| Crystal | Symmetry | Functional | Result |
|---|---|---|---|
| Ni2FeSe4 | C2/m | r²SCAN | Curie temperature (Tc) 656 K; molecular-field ordering temperature 811 K; TCW 811 K; energy span of the magnon dispersion 163 meV |
| UCa₂S₄ | Pbam | r²SCAN | net magnetic moment μ 0.29 μB per atom |